First-principles data

r2SCAN + SOC predicts that TlMo3Te3 (space group P6_3/m) (remark: The undoped crystal's own electrons and holes change the coefficient by 10 μV/K or more up to 10²⁰ per cm³ at 300 K, up to 10²⁰ at 600 K and up to 10²⁰ at 900 K, and the second set's often at heavier doping and lower temperature too. Those values, of which some even have their sign reversed, hang on the overlap, and on giving electrons and holes the same relaxation time. r2SCAN can close a real gap. HSE06 gives these bands no gap) has a conductivity-to-relaxation-time ratio (undoped, a direction, 300 K) of 1.2 ×10¹⁸ per Ω m s, a conductivity-to-relaxation-time ratio (undoped, a direction, 600 K) of 1.3 ×10¹⁸ per Ω m s, a conductivity-to-relaxation-time ratio (undoped, a direction, 900 K) of 1.3 ×10¹⁸ per Ω m s, a ratio of c-axis electrical conductivity to relaxation time at 300 K without doping of 120 ×10¹⁸ per Ω m s, a ratio of c-axis electrical conductivity to relaxation time at 600 K without doping of 130 ×10¹⁸ per Ω m s and a ratio of c-axis electrical conductivity to relaxation time at 900 K without doping of 140 ×10¹⁸ per Ω m s.

r2SCAN + SOC gives zinc germanium arsenide (space group P-4m2) (remark: The undoped crystal's own electrons and holes change the coefficient by 10 μV/K or more up to 10²⁰ per cm³ at 300 K, up to 10²⁰ at 600 K and up to 10²⁰ at 900 K, and the second set's often at heavier doping and lower temperature too. Those values, of which some even have their sign reversed, hang on the overlap, and on giving electrons and holes the same relaxation time. r2SCAN can close a real gap) an intrinsic electrical conductivity divided by the relaxation time at 300 K of 9.3 ×10¹⁸ per Ω m s, an intrinsic electrical conductivity divided by the relaxation time at 600 K of 12 ×10¹⁸ per Ω m s and an intrinsic electrical conductivity divided by the relaxation time at 900 K of 16 ×10¹⁸ per Ω m s.

HSE06 + SOC predicts that W3MoTe6Se2 (space group P3m1) has an intrinsic electrical conductivity divided by the relaxation time at 300 K of 0.0059 ×10¹⁸ per Ω m s, an intrinsic electrical conductivity divided by the relaxation time at 600 K of 0.23 ×10¹⁸ per Ω m s and an intrinsic electrical conductivity divided by the relaxation time at 900 K of 0.92 ×10¹⁸ per Ω m s.

HSE06 + SOC predicts that 2H-tungsten disulfide (space group P6_3/mmc) has a conductivity-to-relaxation-time ratio (undoped, a direction, 900 K) of 0.00095 ×10¹⁸ per Ω m s and a ratio of c-axis electrical conductivity to relaxation time at 900 K without doping of 0.00069 ×10¹⁸ per Ω m s.

r2SCAN + SOC gives Ag2MgGeTe4 (space group I-42m) (remark: The undoped crystal's own electrons and holes change the coefficient by 10 μV/K or more up to 10¹⁸ per cm³ at 300 K, up to 10¹⁹ at 600 K and up to 10²⁰ at 900 K, and the second set's often at heavier doping and lower temperature too. Those values, of which some even have their sign reversed, hang on the gap, and on giving electrons and holes the same relaxation time. r2SCAN usually makes a gap too narrow. HSE06 gives these bands a gap of 0.60 eV) a conductivity-to-relaxation-time ratio (undoped, a direction, 300 K) of 0.017 ×10¹⁸ per Ω m s, a conductivity-to-relaxation-time ratio (undoped, a direction, 600 K) of 0.33 ×10¹⁸ per Ω m s, a conductivity-to-relaxation-time ratio (undoped, a direction, 900 K) of 1.4 ×10¹⁸ per Ω m s, a ratio of c-axis electrical conductivity to relaxation time at 300 K without doping of 0.014 ×10¹⁸ per Ω m s, a ratio of c-axis electrical conductivity to relaxation time at 600 K without doping of 0.25 ×10¹⁸ per Ω m s and a ratio of c-axis electrical conductivity to relaxation time at 900 K without doping of 0.95 ×10¹⁸ per Ω m s.

r2SCAN + SOC gives 1T'-molybdenum ditelluride (remark: The undoped crystal's own electrons and holes change the coefficient by 10 μV/K or more up to 10²⁰ per cm³ at 300 K, up to 10²¹ at 600 K and up to 10²¹ at 900 K, and the second set's often at heavier doping and lower temperature too. Those values, of which some even have their sign reversed, hang on the overlap, and on giving electrons and holes the same relaxation time. r2SCAN can close a real gap. HSE06 gives these bands no gap) an intrinsic electrical conductivity divided by the relaxation time at 300 K of 12 ×10¹⁸ per Ω m s, an intrinsic electrical conductivity divided by the relaxation time at 600 K of 19 ×10¹⁸ per Ω m s and an intrinsic electrical conductivity divided by the relaxation time at 900 K of 26 ×10¹⁸ per Ω m s.

r2SCAN + SOC gives ZrNiGe (space group Pnma) (remark: The undoped crystal's own electrons and holes change the coefficient by 10 μV/K or more up to 10²¹ per cm³ at 300 K, up to 10²¹ at 600 K and up to 10²¹ at 900 K, and the second set's often at heavier doping and lower temperature too. Those values, of which some even have their sign reversed, hang on the overlap, and on giving electrons and holes the same relaxation time. HSE06 gives these bands no gap) an intrinsic electrical conductivity divided by the relaxation time at 300 K of 28 ×10¹⁸ per Ω m s, an intrinsic electrical conductivity divided by the relaxation time at 600 K of 34 ×10¹⁸ per Ω m s and an intrinsic electrical conductivity divided by the relaxation time at 900 K of 42 ×10¹⁸ per Ω m s.

r2SCAN + SOC gives zirconium diarsenide (space group Pnma) (remark: The undoped crystal's own electrons and holes change the coefficient by 10 μV/K or more up to 10²⁰ per cm³ at 300 K, up to 10²¹ at 600 K and up to 10²¹ at 900 K, and the second set's often at heavier doping and lower temperature too. Those values, of which some even have their sign reversed, hang on the overlap, and on giving electrons and holes the same relaxation time. r2SCAN can close a real gap. HSE06 gives these bands no gap) a ratio of c-axis electrical conductivity to relaxation time at 300 K without doping of 26 ×10¹⁸ per Ω m s, a ratio of c-axis electrical conductivity to relaxation time at 600 K without doping of 29 ×10¹⁸ per Ω m s and a ratio of c-axis electrical conductivity to relaxation time at 900 K without doping of 33 ×10¹⁸ per Ω m s.